First-principles data

- Ir3Ru7 [P-6m2, no. 187], substitutional Fe impurity at the Ru site (Fe_Ru) (site 4 of 4), 4.76% Fe-doped: rVV10 average DOS within approximately ±0.4 eV of the Fermi level 0.921 states/eV per atom, DOS spin polarization near EF 1.27 %, maximum local spin moment 1.742 Bohr magnetons
- HfTa5W6 [C2/m], neutral Ta-on-W antisite (14-fold site), 24-atom cell: r2SCAN+SOC average DOS within approximately ±0.4 eV of the Fermi level 0.895 states/eV per atom
- Sc3MgS [Pm-3m, no. 221], substitutional Se impurity at the S site (Se_S), 25% Se-doped: HSE06 average DOS within approximately ±0.4 eV of the Fermi level 0.567 states/eV per atom
- Sc7P3 [P63mc, no. 186], neutral Sc vacancy (V_Sc) (site 1 of 3), simulation box of 40 atoms: r2SCAN+rVV10 average DOS within approximately ±0.4 eV of the Fermi level 0.869 states/eV per atom